DFT results

Sb substituting for Se (next to 3 Mg and 1 Zn) in Mg2CdZn2Se5 (Imm2) (10% Sb) was studied in r2SCAN meta-GGA (remark: doubtful), where its unit-cell edge length a equals 4.090 Å, its b-axis length equals 21.06 Å and its length of lattice vector c equals 6.027 Å.

Within r2SCAN meta-GGA, substitutional Zr on the Al site (site 1 of 2) in D022 Al3Nb (1 out of 27) is found to have a unit-cell edge length a of 3.873 Å, a length of lattice vector c of 8.551 Å, a mean distance between the dopant and its 12 nearest neighbours of 2.886 Å and a volume change per atom of 1.737 %.